Crystal	Space group	System	Functional	Remark	Result
cubic Na3TeF	#221	-	DFT (LDA)	without LO-TO splitting	highest zone-center phonon frequency 268 cm⁻¹
hexagonal LaAu4Sn	#191	-	PET-OMat-S (machine-learned potential)	-	formation energy -0.52 eV per atom
orthorhombic MgCdO2	#59	-	DFT-r2SCAN	-	density 6.195 g/cm³; mean distance to the nearest neighbour 2.143 Å; lattice constant a 3.119 Å; lattice constant b 4.513 Å; lattice constant c 6.427 Å; shortest distance from Cd to another atom 2.262 Å
rhombohedral BeCdZn2O4	#160	-	PBEsol+U	-	calculated band gap 0.60 eV
Ru2PtAl3	P4/mmm	-	DFT-r2SCAN	-	density of states within about 0.2 eV of the Fermi level 0.406 states/eV per atom; Drude plasma energy (mean over directions) 5.603 eV; Drude plasma energy (in the basal plane) 6.108 eV; Drude plasma energy (along c) 4.423 eV; resistivity times mean free path, ρλ (mean over directions) 11.71 10⁻¹⁶ Ω m²; resistivity times mean free path, ρλ (in the basal plane) 9.418 10⁻¹⁶ Ω m²
rhombohedral MgCdSSe	#160	-2.25% biaxial strain in the (0001) plane	DD-RSH-CAM	-	calculated smallest direct gap 2.727 eV
low-pressure Mg3BN3	-	-1.5% uniaxial strain along [1-100]	DFT-PBEsol	doubtful	static dielectric constant 9.2
trigonal Pb4SiGe3	#156	-	DFT-r2SCAN	-	density 7.118 g/cm³; mean distance to the nearest neighbour 2.654 Å; lattice constant a 4.446 Å; lattice constant c 14.65 Å; mean distance from the Pb site to its 4 nearest neighbours 2.766 Å
monoclinic ZrPtSTe3	#6	-	r2SCAN+D3(BJ)	-	volume 25.6 Å³ per atom
LaCoSi3	Fmm2	-	DFT-r2SCAN	-	lattice constant a 5.893 Å; lattice constant b 5.891 Å; lattice constant c 9.646 Å; density 5.596 g/cm³; mean distance to the nearest neighbour 2.439 Å; mean distance from Co to its 5 nearest neighbours 2.291 Å
monoclinic Sc4HfTiIr6	#12	-0.5% biaxial strain in the (100) plane	PET-OMat-S (machine-learned potential)	-	energy relative to the unstrained cell 0.697 meV/atom; mean in-plane stress, positive in tension -1.351 GPa
B1 ZrN	-	-2.4% biaxial strain in the (111) plane	DFT-PBEsol	doubtful	energy relative to the unstrained cell 18.64 meV/atom